Computed values

Q: What does r²SCAN+rVV10 give for P6/mmm YSi2(11-20) on F-43m AlAs(110)?
A: The closest atomic contact across the interface is 2.48 angstrom and the interface dipole Δ is -0.736 eV.

Q: What does r²SCAN+rVV10 give for the hexagonal CdSe(10-10)/Y2Ge2O7(001) interface, lattice match 2?
A: The closest atomic contact across the interface is 2.23 angstrom.